Simulation summary

[r2SCAN+rVV10] ZnO(0001) (wurtzite, hydroxylated, 5.6 bridging OH/nm²), surface Zn atom (bonded to 3 O, and to I of the adsorbate; 1.4 Å below the adsorbate-free surface's top heavy atom) beside the adsorbed product of the step O-H* + SnI4 → O-SnI3* + HI, adsorbed at an areal density of 0.92/nm² (remark: the slab has an unscreened polarization field; the product may have lower forms): smallest bond length d(Zn–O) = 1.94 Å, longest Zn–O bond length = 1.95 Å, r(Zn_surf–I_ads) = 2.72 Å